Calculated properties

ordered InP$_{0.6}$As$_{0.4}$ [Cm, no. 8], point defect Sn$_{P}$ (site 1 of 3), 11.1% Sn by DFT (PBE) => calculated energy gap between occupied and unoccupied states 0.000 eV
BiTeI, Si substituting for Bi in a sheet, under +0.75% of biaxial strain in its plane, 8.33% Si by HSE06 hybrid DFT => calculated energy gap between occupied and unoccupied states 0.916 eV, total magnetic moment per cell 1 μB, maximum spin magnetic moment on a single atom 0.207 μB
Al$_2$NP [R3m, no. 160] by DFT (PBE) => calculated energy gap between occupied and unoccupied states 0.000 eV
SiSe2 [C2/c], As substituting for Se, 1 in 24 by HSE06@PBE => calculated energy gap between occupied and unoccupied states 1.227 eV, total magnetic moment per cell 1 μB, maximum spin magnetic moment on a single atom 0.265 μB
BiSb$_3$Te$_6$ [P1, no. 1], point defect I$_{Te}$ (site 3 of 6), 1 in 18 by PBE+D3(BJ) => calculated energy gap between occupied and unoccupied states 0.000 eV
Ge7Si [P3m1], Mn substituting for Si, 1 in 4 by HSEsol (remark: doubtful: the moment doesn't fit the electron count, so bands are partly filled on this k-mesh) => calculated energy gap between occupied and unoccupied states 0.000 eV, total magnetic moment per cell 4 μB, maximum spin magnetic moment on a single atom 3.953 μB
Ga5AlAs6 [R3], neutral As-on-Al antisite, 48-atom cell by PBE+D3(BJ) => calculated energy gap between occupied and unoccupied states 0.000 eV
CdZn2O3 [P3m1] by DFT (PBE) => calculated energy gap between occupied and unoccupied states 0.098 eV
HgCd$_2$S$_2$Se [P3m1, no. 156], point defect In$_{Hg}$, 1 in 4 by DFT (PBEsol) => calculated energy gap between occupied and unoccupied states 0.000 eV
Bi$_2$Mg$_2$Ba [P$\bar{3}$m1, no. 164], point defect In$_{Mg}$, under +1.5% of biaxial strain in the (0001) plane, 16.7% In by HSE06 hybrid DFT => calculated energy gap between occupied and unoccupied states 0.000 eV
ZnCaPI [R3m, no. 160], neutral point defect v$_{P}$, 28-atom cell by DFT (PBE) => calculated energy gap between occupied and unoccupied states 0.000 eV
TeSe$_5$ [C2, no. 5] by PBEsol+D3(BJ) => calculated energy gap between occupied and unoccupied states 0.107 eV
Ge$_2$InSbSe$_5$ [P3m1, no. 156], neutral point defect Ge$_{i}$, 36-atom cell by r2SCAN0 (remark: doubtful: the step to a band edge, which was taken from another method's bands, may not hold here) => calculated energy gap between occupied and unoccupied states 0.000 eV
B1 YN, point defect Zr$_{Y}$, 25% Zr by HSE06 hybrid DFT => calculated energy gap between occupied and unoccupied states 0.000 eV
ordered Sc$_{0.4}$In$_{0.4}$Al$_{0.2}$N [R3m, no. 160], neutral point defect N$_{i}$, 40-atom cell by DFT (PBEsol) => calculated energy gap between occupied and unoccupied states 0.000 eV
PtZrS$_2$Se$_2$, point defect I$_{S}$ (next to 1 Pt and 2 Zr) in a sheet, 8.33% I by DFT (PBEsol) => calculated energy gap between occupied and unoccupied states 0.157 eV